Simulation summary

| compound | space group | case | theory | remark | result |
|---|---|---|---|---|---|
| MgAl2O4 | Fd-3m | spinel-type structure, tensile loading in the [110] direction, remaining stresses relaxed to zero | DFT-r2SCAN | this method missed its lab check; in r2SCAN an instability sets in before the peak | ideal tensile strength (first peak of the true stress) 32.7 GPa; ratio of the ideal strength to the Young's modulus 0.114 |
| Cu | Fm-3m | ordered alloy with Os on 1 of 16 Cu sites, neutral Cu15Os cell of symmetry Im-3m, in tension along [110], other stresses relaxed | RPBE | not checked against measurements; earlier instabilities weren't tested | ideal tensile strength (first peak of the true stress) 4.43 GPa; engineering tensile strain at the peak stress 7.5 % |
| CuPd | Pm-3m | under uniaxial tension along [100], all other stress components relaxed | DFT-PBEsol | the same calculation in r2SCAN missed its lab check; in r2SCAN an instability sets in before the peak | ideal tensile strength (first peak of the true stress) 1.58 GPa |
| Mo3Al | Pm-3n | structure type Cr3Si, tensile axis ∥ [100], other σ_ij = 0 | DFT-PBEsol | the same calculation in r2SCAN missed its lab check; in r2SCAN an instability sets in before the peak | ideal tensile strength (first peak of the true stress) 41.6 GPa |
| Ru | Fm-3m | stretched along [111] with all other stress components relaxed to a constant 8 GPa hydrostatic pressure, stress and strain in excess of their hydrostatic values | RPBE | not checked against measurements; in r2SCAN an instability sets in before the peak | ideal tensile strength (first peak of the true stress) 52.9 GPa; engineering tensile strain at the peak stress 20 % |
| SiO2 | P4_12_12 | α-cristobalite, uniaxial tension along [100], other stresses relaxed | RPBE | the same calculation in r2SCAN missed its lab check; the crystal gives way abruptly | ideal tensile strength (first peak of the true stress) 41.5 GPa |
| PtSi | Pnma | MnP prototype, b < a < c setting, [010] tensile loading, other stresses relaxed to zero | DFT-PBEsol | the same calculation in r2SCAN missed its lab check; in r2SCAN the structure is unstable, or nearly so, even before it's strained; earlier instabilities weren't tested | ideal tensile strength (first peak of the true stress) 17.6 GPa |
| Pt | Fm-3m | under uniaxial tension along [100], all other stress components relaxed | DFT-PBEsol | the same calculation in r2SCAN missed its lab check; sensitive to the electronic smearing; in r2SCAN an instability sets in before the peak | ideal tensile strength (first peak of the true stress) 32.4 GPa |
| Al3Sc | Pm-3m | L1₂ structure, superimposed hydrostatic pressure of 4 GPa, [100] tension, other stresses relaxed, stress and strain relative to the pressurized cell | DFT-PBEsol | not checked against measurements; in r2SCAN an instability sets in before the peak | ideal tensile strength (first peak of the true stress) 22.0 GPa; engineering tensile strain at the peak stress 30 % |
| ZrSi2 | Cmcm | C49 phase (c < a < b setting), uniaxial tension along [100], lateral stresses relaxed | DFT-r2SCAN | this method missed its lab check; in r2SCAN an instability sets in before the peak | ideal tensile strength (first peak of the true stress) 25.0 GPa; ratio of the ideal strength to the Young's modulus 0.122 |
| CoAl | Pm-3m | under uniaxial tension along [100], all other stress components relaxed | RPBE | the same calculation in r2SCAN missed its lab check; in r2SCAN an instability sets in before the peak | ideal tensile strength (first peak of the true stress) 39.8 GPa |
| ZrB2 | P6/mmm | AlB2-type structure, in tension along [2-1-10], other stresses relaxed | DFT-r2SCAN | this method missed its lab check; in r2SCAN an instability sets in before the peak | ideal tensile strength (first peak of the true stress) 59.7 GPa; ratio of the ideal strength to the Young's modulus 0.110 |
| Mo | Im-3m | ordered alloy with Pd substituting for 1 of 16 Mo atoms, Mo15Pd (Pm-3m), neutral cell, [100] uniaxial tension with lateral and shear stresses relaxed | DFT-PBEsol | not checked against measurements; earlier instabilities weren't tested | ideal tensile strength (first peak of the true stress) 22.0 GPa; engineering tensile strain at the peak stress 11.2 %; change in the ideal tensile strength from the pure host's -27.1 % |
| InAs | F-43m | under uniaxial tension along [221], all other stress components relaxed | HSE06 on r2SCAN geometries | the same calculation in r2SCAN missed its lab check | ideal tensile strength (estimated at r2SCAN's peak strain) 10.9 GPa |
| Ti5Si3 | P63/mcm | Mn5Si3-type structure, in tension along [2-1-10], other stresses relaxed | DFT-r2SCAN | this method missed its lab check; run without spin, though a magnetic state lies lower at the highest stress | ideal tensile strength (first peak of the true stress) 28.9 GPa; ratio of the ideal strength to the Young's modulus 0.115 |
| CdTe | F-43m | in tension along [221], other stresses relaxed | RPBE | the same calculation in r2SCAN missed its lab check | ideal tensile strength (first peak of the true stress) 4.09 GPa |
| RuSi | Pm-3m | stretched along [100] with all other stress components relaxed to a constant 8 GPa hydrostatic pressure, stress and strain in excess of their hydrostatic values | DFT-r2SCAN | not checked against measurements; in r2SCAN an instability sets in before the peak | ideal tensile strength (first peak of the true stress) 32.1 GPa; engineering tensile strain at the peak stress 10.9 % |
| Ni2Si | Pnma | Co2Si prototype, b < a < c setting, [100] tensile loading, other stresses relaxed to zero | RPBE | the same calculation in r2SCAN missed its lab check | ideal tensile strength (first peak of the true stress) 3.15 GPa |
| HfC | Fm-3m | under uniaxial tension along [110], all other stress components relaxed | DFT-r2SCAN | this method missed its lab check; in r2SCAN an instability sets in before the peak | ideal tensile strength (first peak of the true stress) 60.2 GPa; ratio of the ideal strength to the Young's modulus 0.131 |
| AlAs | F-43m | under uniaxial tension along [210], all other stress components relaxed | RPBE | the same calculation in r2SCAN missed its lab check | ideal tensile strength (first peak of the true stress) 14.3 GPa |
| SiC | P6_3mc | polytype 6H, tensile axis [0001], other σ_ij = 0 | HSE06 on r2SCAN geometries | the same calculation in r2SCAN missed its lab check | ideal tensile strength (estimated at r2SCAN's peak strain) 51.2 GPa |